Formula & Space group & Case & Functional & Cell volume per atom [Å³/atom] \\
\hline
GeN$_{4}$SnZn$_{2}$ & Pc & -0.5% biaxial strain in the (010) plane & PET-OMat-S (machine-learned potential) & 12.8 \\